Computed values

Si, chlorine in an interstitial position, ground-state configuration along the migration path by DFT (PBEsol) (remark: the same calculation in r2SCAN missed its lab check) -> Ω_rel for q = +1 with EF at the valence-band maximum 19.3 Å^3, relaxation volume (charge state +1, electron reservoir at the CBM) 16.2 Å^3
Er-substituted m-phase ZrO2 (P21/c) with an Er cation fraction of 18.8% and a compensating O-vacancy fraction of 4.69%, σ = 0, single SQS configuration, Zr26Er6O61 by r²SCAN+rVV10 -> mean strain-clamped static permittivity, electronic plus ionic 18.6, lowest principal clamped static permittivity ε^S 16.4, intermediate principal value of the clamped static dielectric tensor 19.1, greatest principal value of the static relative permittivity tensor at zero strain change 20.2
amorphous SiO2 with 4.1 OH/nm², Mo(CO)6 adsorbed on a full inhibitor layer of CF3COOH (bound by CF3COOH + OH* → C2O2F3* + H2O; 3.4 per nm²), supercell area of 1.45 nm² by rev-vdW-DF2//r²SCAN+rVV10 (remark: not checked against measurements; one patch of a glass that a learned potential made; the slab has a lower form) -> energy change on adsorption of the intact molecule (negative if bound) -0.44 eV
amorphous InGaZnO_x (In/Ga/Zn molar ratio 5/1/3), 10 non-hydroxyl O atoms (those within 4 Å of the defect) at interstitial H (charge -1; as a hydroxyl; nearest metals Zn at 2.5 Å, Zn at 2.6 Å, Zn at 2.6 Å, In at 2.9 Å and In at 2.9 Å) by r2SCAN meta-GGA (remark: not checked against measurements; a learned potential made the glass; metals trap two of the electrons, and in HSE06 such forms are almost never as stable as charge +1; includes a lasting rearrangement of the glass; without the cell's charged background, about 0.2 eV higher per unit of positive charge) -> initial-state ⟨EB(defect) − EB(no defect)⟩ for the O 1s level of the same atoms -0.04 eV